First-principles data

Q: What does DFT-r2SCAN give for Fr3PbHg2F9 in P-3m1?
A: The NN Hg–F separation is 2.30 Å, the NN Pb–F separation is 2.41 Å and the NN Fr–F separation is 3.27 Å.

Task: estimate the DFT-r2SCAN result for MgSeF₆ in P2₁/c, No. 14.
Answer: NN Se–F separation 1.94 Å and NN Mg–F separation 1.99 Å

Q: What does DFT-r2SCAN give for Mn₃Co₃Si₂ in R3m, No. 160?
A: The NN Co–Si separation is 2.39 Å, the NN Mn–Co separation is 2.40 Å and the first-neighbor distance r(Mn–Mn) is 2.45 Å.

Task: estimate the r2SCAN+rVV10 result for C₂₁H₁₄ClFO₂ in P1̄, No. 2.
Answer: NN C–H separation 1.08 Å, NN C–O separation 1.24 Å, NN C–F separation 1.34 Å, first-neighbor distance r(C–C) 1.35 Å and NN C–Cl separation 1.73 Å

Task: estimate the r2SCAN+rVV10 result for C13H14N4OS in P21.
Answer: NN C–H separation 1.08 Å, NN C–O separation 1.24 Å, NN C–N separation 1.33 Å, first-neighbor distance r(C–C) 1.37 Å and NN C–S separation 1.71 Å

Q: What does DFT-r2SCAN give for AgBiMoO5 in C2/c?
A: The NN Mo–O separation is 1.76 Å, the NN Ag–O separation is 2.11 Å and the NN Bi–O separation is 2.24 Å.

Task: estimate the DFT-r2SCAN result for Ca₂NiGa₃ in Cm, No. 8.
Answer: NN Ni–Ga separation 2.46 Å and NN Ca–Ga separation 3.01 Å

Task: estimate the DFT-r2SCAN result for Pt₂Au₁₃ in P1̄, No. 2.
Answer: NN Pt–Au separation 2.85 Å and first-neighbor distance r(Au–Au) 2.86 Å